Computed values

compound, symmetry, method, lowest zone-center optical phonon frequency (negative if imaginary) [cm⁻¹]
Sn2GeSi, P-4m2, RPBE, 60.83